DFT-r2SCAN run on TiN in Fm-3m, He trapped at a vacancy of Ti, He next to 6 N finished: closest He-N contact = 2.21 Å, distance from He to the nearest ideal Ti lattice site (vacant) = 0.00 Å